DFT (LDA) run on BeZnTe2 (Cm) (remark: doubtful: it includes the strain energy of another functional's geometry) finished: relative energy vs. Pna21 ordering = 17.90 meV/atom